{"formula": "tetragonal Sn3Si2Ge", "sg": "I-4m2", "xc": "DFT (PBEsol)", "cell volume per atom [Å3/atom]": 27.3}